When a surface Ta atom (bonded to 5 N, and to Cl of the adsorbate; 0.7 Å below the adsorbate-free surface's top heavy atom; one of 2 alike) beside intact adsorbed TaCl5 on clean c-TaN(100) with a distorted structure (coverage 0.65 × 10¹⁴ cm⁻²) is calculated with r2SCAN ΔSCF on r2SCAN+rVV10 geometries (remark: its lab check passed, but had no case like this; the thin slab distorts; the surface is metastable, as it has a lower form; the slab is probably too thin, so it may be 0.4 eV off), the Ta 4f7/2 binding energy shift relative to the substrate peak is 0.08 eV, the initial-state contribution to the substrate-referenced tantalum 4f7/2 binding-energy shift is -0.04 eV and the final-state term of ΔE_B(Ta 4f7/2) relative to the substrate peak is 0.12 eV.